DFT (r2SCAN) gives BaCa₅Ag₂ intermetallic (Immm) a stiffness matrix element C44 of 9.2 GPa, a stiffness matrix element C55 of 8.8 GPa and a stiffness matrix element C66 of 12.0 GPa.
DFT (r2SCAN) predicts that V₂Co₄Ni₃ intermetallic (C2/m) has a stiffness matrix element C46 of -6.1 GPa.